DFT results

With r2SCAN+rVV10, we obtain for Li2SrSiTe4 (space group I-42m) a mean Li Bader volume of 4.3 Å3, a mean Sr Bader volume of 21.4 Å3, a mean Si Bader volume of 15.0 Å3 and a mean Te Bader volume of 48.0 Å3.
Calculations on ordered Mg0.5Cd0.5O (space group I-42d) with DFT-r2SCAN yield a mean Mg Bader volume of 5.1 Å3, a mean Cd Bader volume of 17.2 Å3 and a mean O Bader volume of 16.5 Å3.
With r2SCAN+U, we obtain for Cu3TiO4 (space group C2/m) a mean Cu Bader volume of 13.6 Å3, a mean Ti Bader volume of 6.8 Å3 and a mean O Bader volume of 11.9 Å3.
Calculations on Fe7ZnAl4 (space group P-3m1) with DFT-r2SCAN yield a mean Fe Bader volume of 14.7 Å3, a mean Zn Bader volume of 12.8 Å3 and a mean Al Bader volume of 8.6 Å3.
With DFT-r2SCAN, we obtain for CuCrSnS4 (space group Imma) a mean Cu Bader volume of 14.3 Å3, a mean Cr Bader volume of 9.8 Å3, a mean Sn Bader volume of 14.3 Å3 and a mean S Bader volume of 23.4 Å3.
With r2SCAN+rVV10, we obtain for C14H8N4S2 (space group P21/c) a mean C Bader volume of 9.3 Å3, a mean H Bader volume of 5.9 Å3, a mean N Bader volume of 16.9 Å3 and a mean S Bader volume of 24.1 Å3.
With r2SCAN+U+rVV10, we obtain for Cs2CoPdO4 (space group C2/m) a mean Cs Bader volume of 35.9 Å3, a mean Co Bader volume of 13.6 Å3, a mean Pd Bader volume of 18.3 Å3 and a mean O Bader volume of 16.0 Å3.
Calculations on Sr4RhPt (space group C2/c) with DFT-r2SCAN yield a mean Sr Bader volume of 25.8 Å3, a mean Rh Bader volume of 40.2 Å3 and a mean Pt Bader volume of 51.0 Å3.
Calculations on CrTi3Sb2(PO4)6 (space group P1) with r2SCAN+U yield a mean Cr Bader volume of 8.1 Å3, a mean Ti Bader volume of 7.2 Å3, a mean Sb Bader volume of 26.0 Å3, a mean P Bader volume of 2.8 Å3 and a mean O Bader volume of 15.4 Å3.
With DFT-r2SCAN, we obtain for Ba3SrRu2O9 (space group P-3m1) a mean Ba Bader volume of 22.9 Å3, a mean Sr Bader volume of 14.6 Å3, a mean Ru Bader volume of 9.8 Å3 and a mean O Bader volume of 13.1 Å3.
Calculations on FeSnOS (space group P4/nmm) with DFT-r2SCAN yield a mean Fe Bader volume of 10.5 Å3, a mean Sn Bader volume of 21.4 Å3, a mean O Bader volume of 13.0 Å3 and a mean S Bader volume of 25.0 Å3.
Calculations on Cs2LiCaBr5 (space group Cmc21) with r2SCAN+rVV10 yield a mean Cs Bader volume of 38.3 Å3, a mean Li Bader volume of 4.0 Å3, a mean Ca Bader volume of 14.0 Å3 and a mean Br Bader volume of 44.2 Å3.
With DFT-r2SCAN, we obtain for Co2FeSe4 (space group Cm) a mean Co Bader volume of 10.8 Å3, a mean Fe Bader volume of 10.5 Å3 and a mean Se Bader volume of 22.5 Å3.
Calculations on Sc4CuS2 (space group Cmcm) with DFT-r2SCAN yield a mean Sc Bader volume of 13.2 Å3, a mean Cu Bader volume of 31.8 Å3 and a mean S Bader volume of 24.6 Å3.
With DFT-r2SCAN, we obtain for MnTa4Se8 (space group F-43m) a mean Mn Bader volume of 14.9 Å3, a mean Ta Bader volume of 14.3 Å3 and a mean Se Bader volume of 27.1 Å3.
With DFT-r2SCAN, we obtain for LiTlMoO4 (space group Cm) a mean Li Bader volume of 3.0 Å3, a mean Tl Bader volume of 31.3 Å3, a mean Mo Bader volume of 11.4 Å3 and a mean O Bader volume of 18.5 Å3.
Calculations on Na2AgCaBr5 (space group Cmc21) with r2SCAN+rVV10 yield a mean Na Bader volume of 10.5 Å3, a mean Ag Bader volume of 23.2 Å3, a mean Ca Bader volume of 13.4 Å3 and a mean Br Bader volume of 40.3 Å3.
Calculations on TaMo2Cr (space group F-43m) with DFT-r2SCAN yield a mean Ta Bader volume of 15.2 Å3, a mean Mo Bader volume of 16.4 Å3 and a mean Cr Bader volume of 12.4 Å3.
Calculations on Ti5Cu2Ga5 (space group C2/m) with DFT-r2SCAN yield a mean Ti Bader volume of 11.8 Å3, a mean Cu Bader volume of 15.0 Å3 and a mean Ga Bader volume of 18.7 Å3.
Calculations on TlAgSeCl6 (space group P312) with r2SCAN+rVV10 yield a mean Tl Bader volume of 31.9 Å3, a mean Ag Bader volume of 19.7 Å3, a mean Se Bader volume of 13.7 Å3 and a mean Cl Bader volume of 30.9 Å3.
With r2SCAN+rVV10, we obtain for C20H14ClNO3 (space group P-1) a mean C Bader volume of 9.9 Å3, a mean H Bader volume of 6.1 Å3, a mean O Bader volume of 16.3 Å3, a mean N Bader volume of 13.3 Å3 and a mean Cl Bader volume of 31.0 Å3.
With DFT-r2SCAN, we obtain for Ba2SmReO6 (space group Fm-3m) a mean Ba Bader volume of 23.3 Å3, a mean Sm Bader volume of 14.5 Å3, a mean Re Bader volume of 10.0 Å3 and a mean O Bader volume of 13.6 Å3.
With r2SCAN+U, we obtain for Ba6Cu11F34 (space group P-1) a mean Ba Bader volume of 23.1 Å3, a mean Cu Bader volume of 8.9 Å3 and a mean F Bader volume of 13.3 Å3.
Calculations on C9H9N5O3 (space group Cc) with r2SCAN+rVV10 yield a mean C Bader volume of 9.6 Å3, a mean H Bader volume of 5.1 Å3, a mean O Bader volume of 16.7 Å3 and a mean N Bader volume of 12.2 Å3.
Calculations on ZrZnGa (space group P-6m2) with DFT-r2SCAN yield a mean Zr Bader volume of 15.6 Å3, a mean Zn Bader volume of 16.8 Å3 and a mean Ga Bader volume of 18.8 Å3.
Calculations on CePtSi (space group I41md) with DFT-r2SCAN yield a mean Ce Bader volume of 20.2 Å3, a mean Pt Bader volume of 26.6 Å3 and a mean Si Bader volume of 17.3 Å3.
Calculations on Li2Ga7 (space group Cm) with DFT-r2SCAN yield a mean Li Bader volume of 4.0 Å3 and a mean Ga Bader volume of 23.1 Å3.
With DFT-r2SCAN, we obtain for Cu4InGa (space group F-43m) a mean Cu Bader volume of 12.6 Å3, a mean In Bader volume of 17.0 Å3 and a mean Ga Bader volume of 15.5 Å3.
Calculations on Tl2Cd2TeO6 (space group C2/m) with DFT-r2SCAN yield a mean Tl Bader volume of 27.3 Å3, a mean Cd Bader volume of 14.9 Å3, a mean Te Bader volume of 8.8 Å3 and a mean O Bader volume of 14.2 Å3.
With DFT-r2SCAN, we obtain for BaZnSnF6 (space group P3) a mean Ba Bader volume of 22.9 Å3, a mean Zn Bader volume of 9.1 Å3, a mean Sn Bader volume of 20.2 Å3 and a mean F Bader volume of 13.8 Å3.
Calculations on La2CuSi (space group Amm2) with DFT-r2SCAN yield a mean La Bader volume of 26.3 Å3, a mean Cu Bader volume of 22.9 Å3 and a mean Si Bader volume of 27.5 Å3.
Calculations on C8H8BF2LiN2O4 (space group P21/m) with r2SCAN+rVV10 yield a mean Li Bader volume of 3.2 Å3, a mean B Bader volume of 1.1 Å3, a mean C Bader volume of 8.0 Å3, a mean O Bader volume of 15.8 Å3, a mean N Bader volume of 22.0 Å3 and a mean H Bader volume of 6.1 Å3.